DFT results

| compound | symmetry | case | theory | remark | result |
|---|---|---|---|---|---|
| rhombohedral BaO$_{3}$Ti | R3m | Cu atom occupying a Ti lattice site, 1/9 substitution | PBEsol+DMFT | - | long-time d-shell moment in the paramagnet (maximum over sites) 0.420 Bohr magnetons; maximum instantaneous local moment of a d shell 0.941 Bohr magnetons |
| S$_{2}$SeTe$_{2}$Zn$_{5}$ | R3m | (11$\bar{2}$0)-oriented surface, film 8.1 angstroms in thickness | DFT (LDA) | - | theoretical VBM–CBM gap 1.85 eV |
| BaNiSn$_{2}$ | R$\bar{3}$m | (11$\bar{2}$0)-oriented surface, film 6.5 angstroms in thickness | DFT-PBEsol | - | surface energy 0.76 J/m2 |
| Ga2TaNbO8 | P2 | - | MACE-MPA-0 (machine-learned potential) | - | mixing enthalpy with respect to P2/c GaTaO$_{4}$ and P2/c GaNbO$_{4}$ -1.025 meV atom⁻¹ |
| AuCuMgY | - | (110)-oriented slab, about 7 Å thick, with silver in place of the outermost gold | DFT-r2SCAN | - | work function Φ 3.44 eV |
| CaO$_{2}$Zn | P3$_{1}$21 | (10$\bar{1}$0)-oriented surface, film 11.0 angstroms in thickness | DFT-PBEsol | - | electron affinity χ 2.53 eV |
| As$_{4}$Ga$_{3}$In | Pmm2 | neutral interstitial Cu, 32-atom cell, chemical potentials of the pure elements | DFT (LDA) | doubtful: it includes the strain energy of another functional's geometry | ΔE$_{f}$ 1.66 eV |
| Hf3RuPd2 | P4/mmm | (110) surface, 9.0 Å film | DFT (LDA) | - | near-Fermi-level density of states (DOS, window half-width ≈ 0.2 eV) 0.752 states/eV per atom |
| In5Ga3Te2Se6 | P1 | Sn substituting for In (site 1 of 5), 1 in 10 | r²SCAN+rVV10 | doubtful: it includes the strain energy of another functional's geometry | substitution energy 1.39 eV |
| Pt$_{5}$Se$_{8}$Te$_{2}$ | P$\bar{3}$m1 | neutral Se-site vacancy (site 4 of 4), 45-atom supercell | vdW-DF3-opt2 | - | near-Fermi-level density of states (DOS, window half-width ≈ 0.4 eV) 0.343 states/eV per atom |
| ZrTiGe | Ima2 | - | DFT-r2SCAN | - | average distance between Ti and its 15 nearest neighbours 3.144 Å |
| Pd$_{2}$SeTe$_{3}$ | P2$_{1}$ | - | DFT (LDA) | doubtful: it includes the strain energy of another functional's geometry | E$_{f}$ -0.25 eV per atom |
| AlAu$_{2}$ | - | (001)-oriented slab, about 11 Å thick, with silver in place of the outermost gold | DFT-HSE06 | - | work function Φ 3.92 eV |
| Co$_{3}$La$_{2}$Pt$_{6}$Rh | C2/m | - | DFT-HSE06 | not the ground state; doubtful: the cell isn't fully relaxed | near-Fermi-level density of states (DOS, window half-width ≈ 0.4 eV) 0.334 states/eV per atom; spin polarisation of the electronic states near the Fermi level -16.56 %; maximum spin magnetic moment on a single atom 2.529 Bohr magnetons; mixing enthalpy with respect to Cmmm LaRh$_{2}$Pt$_{3}$ and Cmmm LaCo$_{2}$Pt$_{3}$ -22.33 meV atom⁻¹ |
| MoV$_{3}$ | Cmcm | (001)-oriented surface, film 4.3 angstroms in thickness | DFT-PBEsol | - | surface energy 2.87 J/m2 |
| InS$_{2}$SiTe | - | atomically thin sheet | DFT-PBEsol | - | electron affinity χ 4.28 eV |
| Ga$_{3}$In$_{5}$S$_{4}$Se$_{4}$ | P3m1 | neutral In-site vacancy (site 1 of 5), 48-atom cell, chemical potentials of the pure elements | MACE-MPA-0+D3(BJ) (machine-learned potential) | - | ΔE$_{f}$ 1.96 eV |
| Na3PS4 | Pmn21 | - | TPSS | - | median optical excitation energy 7.606 eV |
| Pd$_{4}$RhSc$_{5}$ | P4/mmm | (110)-oriented surface, film 9.2 angstroms in thickness | DFT-HSE06 | - | theoretical VBM–CBM gap 0.00 eV |
| B$_{2}$V | - | (10$\bar{1}$1)-oriented slab, about 8 Å thick, with tantalum in place of the outermost vanadium | DFT-HSE06 | - | work function Φ 4.27 eV |
| As$_{3}$Ca$_{2}$Rh$_{4}$Ti | P$\bar{4}$m2 | Sb atom occupying an As lattice site (4-fold site), 1/9 substitution | DFT-r2SCAN | - | substitution energy 0.39 eV |
| Ca$_{6}$Cl$_{6}$O$_{2}$S | P$\bar{3}$1m | - | MACE-MPA-0+D3(BJ) (machine-learned potential) | - | Voigt–Reuss–Hill shear modulus 15.46 GPa; Young's modulus E in the Hill approximation 39.75 GPa; largest normal-mode wavenumber at the simulation cell's Brillouin-zone center 339.4 cm-1; mixing enthalpy with respect to P$\bar{3}$m1 Ca$_{2}$SCl$_{2}$ and P$\bar{3}$m1 Ca$_{2}$OCl$_{2}$ 22.30 meV atom⁻¹; isotropic Poisson ratio (VRH) 0.286 |
| C$_{2}$InSiZr$_{4}$ | P$\bar{6}$m2 | (11$\bar{2}$0)-oriented surface, film 6.6 angstroms in thickness | DFT-r2SCAN | - | work function Φ 3.00 eV |
| Ag$_{3}$Au$_{4}$In$_{2}$ | C2/m | - | r²SCAN+SOC | - | cell volume per atom 18.1 Å³/atom |